Compound  System  Theory  Remark  log10(k_∞/cm³ molecule⁻¹ s⁻¹) at 100 °C  log10(k_∞/cm³ molecule⁻¹ s⁻¹) at 200 °C  log10(k_∞/cm³ molecule⁻¹ s⁻¹) at 300 °C  log10(k_∞/cm³ molecule⁻¹ s⁻¹) at 400 °C
gas-phase reaction HCl + SiH(NH2)3 → H2 + SiCl(NH2)3  second reactant: a molecular model of a hydride on nitride; surface modeled: silicon nitride  transition-state theory with Eckart tunneling on r2SCAN-D4//ωB97X-D3(BJ)  not checked against measurements  -23.6  -21.4  -20.0  -19.0
gas-phase ligand exchange Rh(C2H4)2Cp + Al(CH3)3 → Rh(C2H4)2(CH3) + Al(CH3)2Cp  -  transition-state theory with Eckart tunneling on PW6B95-D3(BJ)//ωB97X-D3(BJ)  not checked against measurements  -27.3  -25.0  -23.4  -22.3
gas-phase ligand exchange RhCp(CO)2 + AlH3 → RhH(CO)2 + AlH2Cp  -  transition-state theory with Eckart tunneling on ωB97M-V//ωB97X-D3(BJ)  not checked against measurements; in ωB97M-V at 300 °C it's limited by the products' separation, so only an upper bound; part of the path wasn't followed, so the barrier may be higher; overstated, as the saddle lies below the reactants  -19.5  -16.9  -15.2  -14.4
the gas-phase ligand exchange TaBr5 + SiH2Cl2 → TaHBr4 + SiHBrCl2  -  transition-state theory with Eckart tunneling on ωB97M-V//ωB97X-D3(BJ)  not checked against measurements  -24.8  -22.8  -21.4  -20.5
gas-phase oxidative addition Ir(acac)(cod) + NH3 → IrH(acac)(NH2)(cod)  acac: acetylacetonate, cod: 1,5-cyclooctadiene  transition-state theory with Eckart tunneling on ωB97M-V//ωB97X-D3(BJ)  this method missed its lab check on rates; may be far slower at low pressure  -32.6  -28.6  -25.9  -23.9
the gas-phase ligand exchange Rh(cod)Cp + Al(CH3)3 → Rh(CH3)(cod) + Al(CH3)2Cp  cod: 1,5-cyclooctadiene  transition-state theory with Eckart tunneling on PW6B95-D3(BJ)//ωB97X-D3(BJ)  not checked against measurements  -28.4  -24.1  -21.6  -20.5
formation of TiCl3 and CH3Cl from TiCl4 and CH3 via gas-phase abstraction  -  transition-state theory with Eckart tunneling on r2SCAN-D4//ωB97X-D3(BJ)  not checked against measurements  -17.4  -15.6  -14.5  -13.8
gas-phase conversion of ZrCl4 to Zr(CH3O)Cl3 via protonolysis by CH3OH with release of HCl  -  transition-state theory with Eckart tunneling on r2SCAN-D4//ωB97X-D3(BJ)  the same calculation in ωB97M-V missed its lab check on rates  -13.0  -13.2  -13.2  -13.3
the gas-phase protolysis WOCl4 + (CH3)2NNH2 → WO(CH3N(CH3)NH)Cl3 + HCl  -  transition-state theory with Eckart tunneling on PBE0-D3(BJ)//ωB97X-D3(BJ)  the same calculation in ωB97M-V missed its lab check on rates; overstated, as the saddle lies below the reactants  -12.0  -12.7  -13.2  -13.5
the gas-phase addition OsO4 + NH3 → OsO3(NH2)(OH)  -  transition-state theory with Eckart tunneling on ωB97M-V//ωB97X-D3(BJ)  not checked against measurements; may be far slower at low pressure  -30.9  -27.1  -24.6  -22.8
gas-phase conversion of SiH2Cl2 to SiHCl2I via protonolysis by HI with release of H2  -  transition-state theory with Eckart tunneling on PW6B95-D3(BJ)//ωB97X-D3(BJ)  the same calculation in ωB97M-V missed its lab check on rates  -33.9  -29.4  -26.5  -24.4
silylation channel of the gas-phase TaF5 + SiH2Cl2 reaction leading to Ta(SiHCl2)F4 + HF  -  transition-state theory with Eckart tunneling on CCSD(T)//ωB97X-D3(BJ)  not checked against measurements; its basis overbinds saddles with such heavy atoms, so the barrier is probably too low  -40.0  -34.6  -31.1  -28.5
gas-phase reaction Si(CH3)2(N(CH3)2)2 + Si(NH2)4 → Si(CH3)2(NH2)(N(CH3)2) + Si(NH2)3(N(CH3)2)  second reactant: a molecular model of an amino group; surface modeled: silicon nitride  transition-state theory with Eckart tunneling on r2SCAN-D4//ωB97X-D3(BJ)  not checked against measurements; one step's saddle wasn't found in DFT  -33.6  -30.0  -27.7  -26.0
the gas-phase reaction HfCpCl3 + cyclo[NHSiH2NHSiH2] → Hf(NHSiH2NHSiH2(cyclo[CHCHCHCHCH]))Cl3  second reactant: a molecular model of a silazane ring of two Si; surface modeled: silicon nitride  transition-state theory with Eckart tunneling on PBE0-D3(BJ)//ωB97X-D3(BJ)  not checked against measurements; another of the model's groups binds in the highest saddle, which may lie too low; a structure keeps a stray imaginary mode  -26.5  -24.4  -23.0  -22.0
ligand redistribution MoO2Cl2(g) + AlH(CH3)2(g) → MoH(O)2Cl(g) + Al(CH3)2Cl(g)  -  transition-state theory with Eckart tunneling on PBE0-D3(BJ)//ωB97X-D3(BJ)  not checked against measurements; in ωB97M-V at 300 °C it's limited by collisions, so only an upper bound; overstated, as the saddle lies below the reactants  -9.5  -9.4  -9.4  -9.4
the gas-phase reaction CH3C(O)OH + SiH(NH2)3 → H2 + Si(NH2)3(OC(O)(CH3))  second reactant: a molecular model of a hydride on nitride; surface modeled: silicon nitride  transition-state theory with Eckart tunneling on PW6B95-D3(BJ)//ωB97X-D3(BJ)  not checked against measurements  -25.8  -23.7  -22.3  -21.3
the gas-phase ligand exchange Cu(acac)2 + SiH3N(CH3)2 → Cu(N(CH3)2)(acac) + SiH3OC(CH3)(CHC(CH3)(O))  acac: acetylacetonate  transition-state theory with Eckart tunneling on r2SCAN-D4//ωB97X-D3(BJ)  not checked against measurements  -25.0  -23.1  -21.8  -20.9
vapor-phase oxidative addition reaction between Ir(acac)(CO)2 and NH3 yielding IrH(acac)(NH2)(CO)2  acac: acetylacetonate  transition-state theory with Eckart tunneling on ωB97M-V//ωB97X-D3(BJ)  this method missed its lab check on rates; may be far slower at low pressure  -34.5  -29.9  -26.7  -24.5
addition reaction MoOCl3 + H2O → Mo(OH)2Cl3 in the gas phase  -  transition-state theory with Eckart tunneling on CCSD(T)//ωB97X-D3(BJ)  not checked against measurements; may be far slower at low pressure; its basis overbinds saddles with such heavy atoms, so the barrier is probably too low  -26.2  -23.8  -22.1  -20.8
the gas-phase oxidative addition MoCp(CO)(NO) + CH4 → MoH(CH3)Cp(CO)(NO)  -  transition-state theory with Eckart tunneling on r2SCAN-D4//ωB97X-D3(BJ) (ωB97X-V for some structures)  the same calculation in ωB97M-V missed its lab check on rates; may be far slower at low pressure  -11.6  -11.9  -12.1  -12.2
gas-phase reaction MoCl5 + SiF(OSiH3)3 → MoCl4F + SiCl(OSiH3)3  second reactant: a molecular model of a fluoride; surface modeled: silica  transition-state theory with Eckart tunneling on r2SCAN-D4//ωB97X-D3(BJ)  not checked against measurements  -28.1  -25.6  -24.0  -22.9
gas-phase abstraction Mo(PhEt)2 + H → Mo(cyclo[C(CH2CH2)CHCHCHCHCH])(PhEt) + H2  PhEt: ethylbenzene  transition-state theory with Eckart tunneling on r2SCAN-D4//ωB97X-D3(BJ)  not checked against measurements  -12.6  -12.2  -11.9  -11.6
gas-phase oxidative addition Pt(CH3)2(cod) + SiH4 → PtH(SiH3)(CH3)2(cod)  cod: 1,5-cyclooctadiene  transition-state theory with Eckart tunneling on r2SCAN-D4//ωB97X-D3(BJ)  the same calculation in ωB97M-V missed its lab check on rates; may be far slower at low pressure  -22.8  -20.9  -19.7  -18.7
gas-phase reaction MoOCl4 + Si(OH)(CH3)(OSiH3)2 → MoO(OSi(CH3)(OSiH3)2)Cl3 + HCl  second reactant: a molecular model of a silanol beside a methyl; surface modeled: a low-k organosilicate  transition-state theory with Eckart tunneling on r2SCAN-D4//ωB97X-D3(BJ)  not checked against measurements  -16.4  -16.4  -16.5  -16.5